Task: estimate the DFT (r2SCAN) result for a Zn atom (bonded to 4 O; 3.67 Å from the defect) at an O vacancy holding one H (charge +1; as H on metal; the missing O was bonded to 4 Zn; nearest metals Zn at 1.9 Å, Zn at 2.0 Å, Zn at 2.1 Å, Zn at 2.7 Å and Zn at 3.4 Å) in non-crystalline In-Zn oxide of metal composition In:Zn = 1:3 (remark: not checked against measurements; a learned potential made the glass; without the cell's charged background, about 0.2 eV higher per unit of positive charge; with the core hole its sign may differ).
Answer: initial-state Zn 1s core-level shift (CLS) from the mean Zn binding energy in the defect-free film -0.27 eV and initial-state zinc 1s core-electron binding energy minus that of the same atom without the defect 0.04 eV

Q: What does DFT (r2SCAN) give for a Zn atom (bonded to 4 O; 3.77 Å from the defect) at an O vacancy with one H 2.8 Å away (charge -1; as H on metal; the missing O was bonded to 3 Ga; the metals nearest to the vacant site are Ga at 1.5 Å, Ga at 1.6 Å, Ga at 2.5 Å, Zn at 3.3 Å and Zn at 3.7 Å) in non-crystalline Ga-Zn oxide of metal composition Ga:Zn = 1:2 (remark: not checked against measurements; a learned potential made the glass; metals trap two of the electrons, and in HSE06 such forms are almost never as stable as charge +1; without the cell's charged background, about 0.2 eV higher per unit of positive charge; with the core hole its sign may differ)?
A: The initial-state Zn 1s core-level shift (CLS) from the mean Zn binding energy in the defect-free film is -0.12 eV and the initial-state zinc 1s core-electron binding energy minus that of the same atom without the defect is 0.15 eV.

Q: What does DFT (r2SCAN) give for a Zn atom (bonded to 5 O; to 4 O without the defect; 3.92 Å from the defect) at interstitial H (charge -1; as H on metal; nearest metals Zn at 1.6 Å, In at 1.8 Å, Zn at 2.4 Å, Zn at 2.9 Å and Zn at 3.1 Å) in non-crystalline In-Zn oxide of metal composition In:Zn = 1:2 (remark: not checked against measurements; a learned potential made the glass; usually not the lowest form at this charge; without the cell's charged background, about 0.2 eV higher per unit of positive charge; with the core hole its sign may differ)?
A: The initial-state Zn 1s core-level shift (CLS) from the mean Zn binding energy in the defect-free film is -0.10 eV and the initial-state zinc 1s core-electron binding energy minus that of the same atom without the defect is 0.07 eV.

Q: What does DFT (r2SCAN) give for a Zn atom (with a share of the trapped electrons; neighbours O at 2.00, 2.06 and 2.16 Å; nearest metal Ga at 2.45 Å; 2.4 Å from the defect) at an O vacancy holding one H (charge -1; as H on metal; the missing O was bonded to 2 In and 2 Zn; nearest metals In at 2.2 Å, In at 2.3 Å, Zn at 2.4 Å, Ga at 2.9 Å and Zn at 3.0 Å) in In-Ga-Zn oxide (amorphous, 2:1:3 metal atomic ratio) (remark: not checked against measurements; a learned potential made the glass; it may ionize in a larger cell; metals trap two of the electrons, and in HSE06 such forms are almost never as stable as charge +1; without the cell's charged background, about 0.2 eV higher per unit of positive charge; with the core hole its sign may differ)?
A: The initial-state Zn 1s core-level shift (CLS) from the mean Zn binding energy in the defect-free film is 0.76 eV and the initial-state zinc 1s core-electron binding energy minus that of the same atom without the defect is 0.44 eV.

Task: estimate the DFT (r2SCAN) result for a Zn atom (bonded to 4 O; 3.49 Å from the defect) at an O vacancy with one H 2.6 Å away (charge -1; as H on metal; the missing O was bonded to 1 Ga and 2 Zn; the metals nearest to the vacant site are Zn at 1.4 Å, Zn at 1.5 Å, Zn at 1.8 Å, Ga at 2.5 Å and Zn at 2.9 Å) in non-crystalline Ga-Zn oxide of metal composition Ga:Zn = 1:5 (remark: not checked against measurements; a learned potential made the glass; it may ionize in a larger cell; metals trap two of the electrons, and in HSE06 such forms are almost never as stable as charge +1; without the cell's charged background, about 0.2 eV higher per unit of positive charge; with the core hole its sign may differ).
Answer: initial-state Zn 1s core-level shift (CLS) from the mean Zn binding energy in the defect-free film 0.34 eV and initial-state zinc 1s core-electron binding energy minus that of the same atom without the defect -0.10 eV

Q: What does DFT (r2SCAN) give for a Zn atom (bonded to 4 O; to 5 O without the defect; 3.93 Å from the defect) at an O vacancy holding one H (charge -1; as H on metal; the missing O was bonded to 3 Ga; nearest metals Ga at 1.2 Å, Ga at 1.8 Å, Ga at 2.8 Å, Ga at 2.9 Å and Zn at 3.5 Å) in non-crystalline Ga-Zn oxide of metal composition Ga:Zn = 2:1 (remark: not checked against measurements; a learned potential made the glass; metals trap two of the electrons; without the cell's charged background, about 0.2 eV higher per unit of positive charge; with the core hole its sign may differ)?
A: The initial-state Zn 1s core-level shift (CLS) from the mean Zn binding energy in the defect-free film is 0.13 eV and the initial-state zinc 1s core-electron binding energy minus that of the same atom without the defect is 0.29 eV.